Q: What does r2SCAN+SOC give for HgAu5Cu2 [No. 139] (remark: doubtful: the cell and its end members may not have kept one structure)?
A: The energy of mixing from Au3Cu and Hg3Cu in the Pm-3m structure is -5.168 meV/atom.